Simulation summary

rhombohedral VMgLa2O6 (R-3, no. 148)
functional: r2SCAN meta-GGA
remark: the magnetic order is undecided
largest atomic moment: 0.77 μB
magnetisation: 0.10 T
lead of parallel spins over the best other order: -4 meV per magnetic atom

D019 Ti3Ga (P63/mmc)
functional: r2SCAN meta-GGA
largest atomic moment: 0.26 μB
magnetisation: 0.00 T
size of the spin polarisation at Fermi level: 0.00 %

Ca8Mn8TiSi7O32 (Cm)
functional: HSE06 hybrid DFT
largest atomic moment: 4.27 μB
magnetisation: 0.00 T
lead of parallel spins over the best other order: -8 meV per magnetic atom

tetragonal Pt5Co (P4/mmm, no. 123)
functional: r2SCAN meta-GGA
remark: the magnetic order is undecided
largest atomic moment: 2.27 μB
magnetisation: 0.50 T
size of the spin polarisation at Fermi level: 33 %
lead of parallel spins over the best other order: 8 meV per magnetic atom

tetragonal Ag2CeSi2 (I4/mmm, no. 139)
functional: r2SCAN meta-GGA
remark: the magnetic order is undecided
largest atomic moment: 0.92 μB
magnetisation: 0.00 T
size of the spin polarisation at Fermi level: 0.00 %
measured: ordered moment = 0.93 μB (for Ce)

CaCu5-type lanthanum pentanickel
functional: r2SCAN meta-GGA
largest atomic moment: 0.49 μB
magnetisation: 0.25 T
size of the spin polarisation at Fermi level: 56 %
lead of parallel spins over the best other order: 25 meV per magnetic atom

FeRh3 (I4/mmm)
functional: r2SCAN meta-GGA
remark: the magnetic order is undecided
largest atomic moment: 3.33 μB
magnetisation: 0.00 T
size of the spin polarisation at Fermi level: 0.00 %

V4SiSb2 (I4/mcm)
functional: r2SCAN meta-GGA
largest atomic moment: 1.50 μB
magnetisation: 0.00 T
size of the spin polarisation at Fermi level: 0.00 %
lead of parallel spins over the best other order: -91 meV per magnetic atom